## ilmenite-type MgSnO3
HSE06 with spin-orbit coupling where it matters, at 300 K results
conduction-band DOS effective mass from HSE06: 0.32 m_0